Simulation summary

r2SCAN predicts that GaPRh2 [P2_1/c] has a first-neighbor distance r(Rh–P) of 2.30 Å and a first-neighbor distance r(Rh–Ga) of 2.53 Å. r2SCAN predicts that F6MgPd [P-31c] has a first-neighbor distance r(Pd–F) of 1.92 Å and a first-neighbor distance r(Mg–F) of 2.00 Å. r2SCAN gives GeNTi3 [Cmcm] a first-neighbor distance r(Ti–N) of 2.08 Å and a first-neighbor distance r(Ti–Ge) of 2.60 Å. r2SCAN predicts that boralsilite (Al16B6O37Si2) has a first-neighbor distance r(B–O) of 1.35 Å, a first-neighbor distance r(Si–O) of 1.61 Å and a first-neighbor distance r(Al–O) of 1.73 Å. r2SCAN gives YbIn2O(BO3)2 [C2] a first-neighbor distance r(B–O) of 1.37 Å, a first-neighbor distance r(In–O) of 1.99 Å and a first-neighbor distance r(Yb–O) of 2.33 Å. r2SCAN+rVV10 gives Br8Cu2PdTl [P2/m] a first-neighbor distance r(Cu–Br) of 2.44 Å, a first-neighbor distance r(Pd–Br) of 2.48 Å and a first-neighbor distance r(Tl–Br) of 2.75 Å. r2SCAN gives Mg3Rh5Si2 [P4/mbm] a first-neighbor distance r(Rh–Si) of 2.30 Å, a first-neighbor distance r(Mg–Rh) of 2.66 Å and a first-neighbor distance r(Mg–Si) of 2.70 Å. r2SCAN+U predicts that O8Sr3Ti2V [P-3m1] has a first-neighbor distance r(Ti–O) of 1.78 Å, a first-neighbor distance r(V–O) of 2.09 Å and a first-neighbor distance r(Sr–O) of 2.30 Å.